Calculations on the reaction B2* → 2 B* on Ni-terminated δ-Ni2Si(100) (axes b < a < c) with RPBE//rev-vdW-DF2 (remark: the saddle has no imaginary mode on a rigid slab; the surface itself rearranges) yield a transition-state energy relative to the adsorbed reactant of 0.22 eV.